First-principles data

| Formula | Symmetry | System | Theory | Remark | Result | observed |
|---|---|---|---|---|---|---|
| trigonal lithium barium strontium arsenide Li₄Ba₃SrAs₄ | P-3m1 | - | r²SCAN | - | net moment 0.00 μB per atom | - |
| monoclinic RbNa₃Lu₄Hf₂O₁₂ | C2/m | - | r²SCAN | - | bulk modulus 63 GPa | - |
| Ag3VTe4 | P-43m | (111) surface | r²SCAN | may be polar | surface energy 0.35 J/m² | - |
| trigonal intermetallic Pd₅ZnAl₅(11-20) surface | P3m1 | - | r²SCAN | - | surface energy 1.38 J/m² | - |
| Hf2ZnSnSb2 | P-4m2 | - | r²SCAN | - | density 9.76 g/cm³; cohesive energy 4.10 eV/atom; states at Fermi level 0.563 per eV per atom | - |
| Mg3Mn3V4O16 | R32 | (11-20) surface | r²SCAN+U | - | surface energy 1.07 J/m² | - |
| monoclinic Zr₁₄O₃N₁₃ | Pm | - | PBEsol | - | energy of formation -2.08 eV per atom | - |
| tetragonal Mg₄Se₃S(110) surface | I-42m | - | r²SCAN+rVV10 | - | surface energy 0.67 J/m² | - |
| Rb2MgSiTe2Se2 | P-421m | - | r²SCAN+rVV10 | - | energy of formation -1.04 eV per atom | - |
| trigonal nickel tin telluride Ni₂Sn₄Te(0001) surface | P-3m1 | no spin | r²SCAN | - | work function 4.77 eV | - |
| BaSr2Nb6F20 | Cc | - | r²SCAN | - | energy of formation -3.33 eV per atom | - |
| monoclinic nickel copper germanide NiCu₄₇Ge₆ | Pm | - | PBEsol | - | computed band gap 0.00 eV | - |
| orthorhombic magnesium cadmium vanadium fluoride Mg₃CdV₄F₁₆ | Imm2 | - | r²SCAN+U | - | density 3.92 g/cm³; energy above competing phases 21 meV/atom | - |
| cubic silver indium oxide AgIn₂O₄ | Fd-3m | - | r²SCAN | - | density 6.81 g/cm³; energy above competing phases 151 meV/atom; states at Fermi level 0.58 per eV per atom | - |
| tetragonal silver lead beryllium sulfide Ag₂PbBeS₄(101) surface | I-4 | - | r²SCAN+rVV10 | - | surface energy 0.56 J/m² | - |
| TiTa3S6 | Cmcm | - | r²SCAN+rVV10 | - | density 7.32 g/cm³; energy above competing phases 49 meV/atom; cohesive energy 6.22 eV/atom; states at Fermi level 0.20 per eV per atom | - |
| tetragonal rubidium silver tantalum telluride RbAg₂TaTe₄ | I-42m | - | r²SCAN+rVV10 | - | density 6.00 g/cm³; energy above competing phases 145 meV/atom; cohesive energy 3.50 eV/atom | - |
| Si3N4 | P63/m | - | r²SCAN | - | density 3.07 g/cm³; energy above competing phases 68 meV/atom; cohesive energy 5.95 eV/atom | Si3N4 (α, P31c): density 3.2 g/cm³ (300 K), cohesive energy 3993.2 kJ/mol |
| orthorhombic Li₃Ti₃W₅Os₅Ir₃Si₈ | Amm2 | - | r²SCAN | - | energy of formation -0.49 eV per atom | - |
| monoclinic KLuCu₃Ni₃(P₂O₇)₄ | P2 | - | r²SCAN+U | - | net moment 0.00 μB per atom | - |
| cubic thallium copper cadmium fluoride Tl₄Cu₃CdF₁₂ | Im-3 | - | HSE06 | - | computed band gap 3.26 eV | - |
| orthorhombic calcium yttrium aluminate | Pnma | site: Ca | PBEsol, at the ground state's structure | - | estimated depth of Ce³⁺'s 5d level below the conduction band 0.80 eV | - |
| CdB2O4 | P63 | - | HSE06 | - | computed band gap 5.34 eV | - |
| orthorhombic nickel digermanide | Cmcm | dilute solid solution of arsenic | r²SCAN | - | heat of solution of As on Ge's site -0.18 eV; heat of solution of As on Ge's site at saturation -0.03 eV; change of volume by one atom of As on Ge's site 0.5 Å³ | - |